Computed values

adsorbed Ti(HBr)(NH₂)Br₃ on N/Ti-terminated TiN(100) / optB88-vdW//rev-vdW-DF2 (remark: the same calculation in rev-vdW-DF2 missed its lab check; a bond is so stretched that an adsorbate may be little more than its pieces; some starts fell apart, so it may be short-lived) / formation energy taking Ti(s), HBr(g), NH₃(g) and H₂(g) as the reference states -8.70 eV